Simulation summary

crystal & case & theory & remark & 0 K thermochemical limit for the reaction [eV] \\
\hline
reaction ReO(NH2)(g) + e⁻ → Re(NH2)⁺(g) + O⁻(g) + e⁻ & - & PBE0-D3(BJ)//ωB97X-D3(BJ) & not checked against measurements & 12.34 \\
reaction GaH2(OH2)(g) + e⁻ → GaH(OH2)⁺(g) + H⁻(g) + e⁻ & - & r2SCAN-D4//ωB97X-D3(BJ) & not checked against measurements & 8.51 \\
gas-phase dissociative ionization e⁻ + GeCl3(OtBu) → GeCl2(OtBu) + Cl⁺ + 2 e⁻ & - & PBE0-D3(BJ)//ωB97X-D3(BJ) & not checked against measurements & 16.76 \\
gas-phase electron-impact dissociative ionization MoO2H2 + e⁻ → H⁺ + MoO2H + 2e⁻ & - & ωB97M-V//ωB97X-D3(BJ) & not checked against measurements & 16.43 \\
gas-phase dissociative ionization e⁻ + SiMe(OH)2 → SiMe(OH) + OH⁺ + 2 e⁻ & - & B2GP-PLYP-D3(BJ)//ωB97X-D3(BJ) & not checked against measurements & 16.88 \\
gas-phase ion-pair formation e⁻ + Ir(C5Me5)(CO)2 → Ir(CO)2⁻ + C5Me5⁺ + e⁻ & - & PBE0-D3(BJ)//ωB97X-D3(BJ) & not checked against measurements & 8.80 \\
gas-phase dissociative ionization e⁻ + ZrCl3(NHtBu) → ZrCl2(NHtBu) + Cl⁺ + 2 e⁻ & - & PBE0-D3(BJ)//ωB97X-D3(BJ) & not checked against measurements & 17.96 \\
gas-phase ion-pair formation e⁻ + BHMe2 → BHMe⁺ + CH3⁻ + e⁻ & - & r2SCAN-D4//ωB97X-D3(BJ) & not checked against measurements & 11.40 \\
the gas-phase dissociative electron attachment e⁻ + SnH2(vinyl) → SnH(vinyl) + H⁻ & - & B2GP-PLYP-D3(BJ)//ωB97X-D3(BJ) & not checked against measurements & 1.30 \\
gas-phase ion-pair formation e⁻ + Ru(allyl)Cl(CO) → RuCl(CO)⁻ + allyl⁺ + e⁻ & - & PBE0-D3(BJ)//ωB97X-D3(BJ) & not checked against measurements & 8.92 \\
gas-phase EI fragmentation V(O)H2 + e⁻ → [V(O)H]⁺ + H + 2e⁻ & - & CCSD(T)//ωB97X-D3(BJ) & not checked against measurements; some of this molecule's thresholds have a large triples correction & 10.58 \\
dissociative electron attachment to gas-phase MoClBr3 yielding Br⁻ and MoClBr2 & - & r2SCAN-D4//ωB97X-D3(BJ) & not checked against measurements & -0.21 \\
dissociative electron attachment to gas-phase GaCl2Br yielding Cl⁻ and GaClBr & - & PBE0-D3(BJ)//ωB97X-D3(BJ) & not checked against measurements & 0.49 \\
gas-phase ion-pair formation e⁻ + MoCl5(NHtBu) → MoCl4(NHtBu)⁺ + Cl⁻ + e⁻ & - & r2SCAN-D4//ωB97X-D3(BJ) & not checked against measurements; the neutral has a lower form & 6.10 \\
gas-phase dissociative electron attachment e⁻ + CuF(vtms) → CuF⁻ + SiMe3(vinyl) & vtms: vinyltrimethylsilane & ωB97M-V//ωB97X-D3(BJ) & not checked against measurements & 0.70 \\
dissociative electron attachment to gas-phase InBr2I yielding I⁻ and InBr2 & - & r2SCAN-D4//ωB97X-D3(BJ) & not checked against measurements & -0.48 \\